Calculated properties

We ran HSE on Ca1 O5 Sn2 (P-1, #2) and found that its calculated band gap is 3.5 eV.

We ran HSE on Tl2Ag2HgF6 (C2/m) and found that its calculated band gap is 3.3 eV.

When BiCoSe2 (R-3m) is calculated with HSE, the calculated band gap is 0.0 eV.

We ran r²SCAN on Zn3 Zr4 (I4/mmm, #139) and found that its calculated band gap is 0.0 eV.

We ran HSE on Ba1 Mo6 O10 (Pnma, #62) and found that its calculated band gap is 0.8 eV.

When Fe1 Ni6 Pt1 (P-6m2, #187) is calculated with HSE, the calculated band gap is 0.0 eV.

When GeS (R3m) is calculated with HSE, the calculated band gap is 0.6 eV. As measured, GeS (orthorhombic, Pnma) has a band gap of 1.65 eV (direct).

We ran HSE on La6Ge2VS14 (P3) and found that its calculated band gap is 2.2 eV.